First-principles data

## monoclinic FePd8CuNi (Cm)
EAM (force field) results
bulk modulus: 185 GPa

## orthorhombic VMoGe4 (Cmme)
hybrid DFT (HSE06) results
bulk modulus: 172 GPa